Simulation summary

According to DD-r²SCAN, a N interstitial (N_i) in ZnGaInO4 [P2/m] (cation-ordered structure, total magnetic moment 0 μB for q = +5 and 1 μB for q = +4) (remark: a lower electronic state was found; one charge is never the lowest (negative U); an unsure charge correction; other motions may carry the capture; such barriers missed their lab check, and real ones can be far lower) has a Marcus activation energy for electron capture by the defect in charge state +5 of 0.37 eV.

According to r²SCAN+rVV10 on rev-vdW-DF2 geometries, an ordered monolayer of the aminosilane C12H29NSi (O-H* + R-SiMe2(NMe2) → O-SiMe2R* + HNMe2, R = octyl) on α-quartz SiO2(0001) with 9.7 geminal silanols per nm² (3.25 molecules per nm², 2 per cell) (remark: not checked against measurements) has a SAM formation energy per molecule vs the unfunctionalized surface and gas-phase precursor (negative if exothermic) of -0.78 eV.